Calculated properties

Pb2ZrTiO6 (space group R3m), zirconium-site arsenic, Δμ_i = 0 for all elements, relative to the elemental phases by r2SCAN with HSE06 band edges (remark: not checked against measurements) => formation energy (E_F = E_g/2) 7.39 eV, thermodynamically stable charge state at E_F = E_VBM + E_g/2 1 e